DFT results

Q: What does LDA give for Mn2Ni4Au2N [I4/mmm] (remark: not the ground state)?
A: The density of states within about 0.4 eV of the Fermi energy is 0.759 states/eV per atom, the spin polarization around the Fermi energy is -23.92 % and the maximum site-projected spin moment is 3.054 μB.